Calculated properties

Q: What does GGA-PBEsol give for AuCu3O8Rb4 [#8] (remark: doubtful: it relaxed to a cell whose proportions differ from the given one's by over 8%)?
A: The energy of formation is -1.0 eV/atom.

Task: estimate the HSE06 hybrid DFT result for Sc5PtNi4 [P4/mmm] (remark: doubtful: it includes the strain energy of another functional's geometry).
Answer: energy of formation -0.7 eV/atom